| formula | space group | system | theory | remark | result |
|---|---|---|---|---|---|
| FeTa₅ | P4/mmm, #123 | - | r²SCAN+rVV10 | - | density of states within about 0.2 eV of the Fermi level 0.852 states/eV per atom; spin polarisation near the Fermi level 6.52 %; largest spin moment on one atom 1.707 μB |
| BaTiO3 | Amm2 | Cr substituting for Ti, 1 in 8 | r2SCAN meta-GGA | doubtful | substitution energy 4.20 eV |
| CoSn₂ | I4/mcm, #140 | Ti substituting for Sn, 1 out of 16 | v2-sregTM | - | density of states within about 0.4 eV of the Fermi level 0.557 states/eV per atom |
| Mo₆W | I4/mmm, #139 | Nb substituting for Mo (site 3 of 3), 16.7% Nb-doped | AM05 | - | density of states within about 0.4 eV of the Fermi level 0.541 states/eV per atom |